Q: What does AM05 give for tetragonal Mo5Si3 (I4/mcm) (+0.5% biaxial strain in the (001) plane)?
A: The electronic density of states near the Fermi level (within about 0.4 eV) is 0.620 states/eV per atom, the E_strain is 1.178 meV atom⁻¹ and the avg. in-plane stress (+ = tension) is 2.658 GPa.